Simulation summary

PBE0@PBE gives Al4Te2SeS (P3m1) (-1.6% biaxial strain in the (0001) plane) a calculated energy gap of 2.02 eV.
GGA-PBEsol predicts that NiAuIn2 (P2/m) (+0.75% biaxial strain in the (100) plane) has a longest In bond length in the first coordination shell of 2.956 angstrom and a strain component in the direction normal to (100) of -0.851 %.
SCAN predicts that Mo2TaN3 (P-3m1) (at 1.5 GPa) has a DOS within ~0.2 eV of E_F of 0.484 states/eV per atom.
r²SCAN predicts that NbZr2O6 (P-3m1) has an E_f of -3.29 eV per atom.